According to r2SCAN+rVV10, Cs3Mo2Br9 (space group P-3m1) has a net moment of 0.0 μB/atom.

According to DFT-r2SCAN, tetragonal CaMn2Si2 (space group I4/mmm, tetragonal) has a net moment of 0.0 μB/atom.

At the DFT-HSE06 level, monoclinic Rb2KFeF6 (space group C2/m, monoclinic) shows a net moment of 0.5 μB/atom.

At the r2SCAN+rVV10 level, kapellasite (Cu3Zn(OH)6Cl2) (remark: the magnetic order is undecided) shows a net moment of 0.2 μB/atom.

According to r2SCAN+U+rVV10, monoclinic LiMnRuBr6 (space group C2, monoclinic) has a net moment of 0.0 μB/atom.

At the DFT-HSE06 level, rhombohedral GaAl(BO3)2 (space group R32, rhombohedral) shows a net moment of 0.0 μB/atom.

According to r2SCAN+rVV10, monoclinic MnSb4 (space group P2_1/c, monoclinic) has a net moment of 0.0 μB/atom.

According to DFT-r2SCAN, monoclinic Ru2O5 (space group C2/c, monoclinic) has a net moment of 0.0 μB/atom.

At the r2SCAN+U level, hexagonal CsCoCl3 (space group P6_3/mmc, hexagonal) shows a net moment of 0.0 μB/atom.

At the DFT-r2SCAN level, monoclinic CsSbBr6 (space group C2/c, monoclinic) shows a net moment of 0.0 μB/atom.

According to DFT-r2SCAN, rhombohedral Li3AsSe3 (space group R3c, rhombohedral) has a net moment of 0.0 μB/atom.

According to r2SCAN+rVV10, SiH3Br (space group P21/c) has a net moment of 0.0 μB/atom.

According to DFT-r2SCAN, rhombohedral Ba2Cd17 (space group R-3m, rhombohedral) has a net moment of 0.0 μB/atom.

According to r2SCAN+rVV10, monoclinic Li2Al2SeSCl4 (space group Cc, monoclinic) has a net moment of 0.0 μB/atom.

According to DFT-PBEsol, rhombohedral Dy2SiTe (space group R3m, rhombohedral) (remark: 4f moments left out) has a net moment of 0.0 μB/atom.

At the HSEsol level, Rb2AgTaS4 (space group Fddd) shows a net moment of 0.0 μB/atom.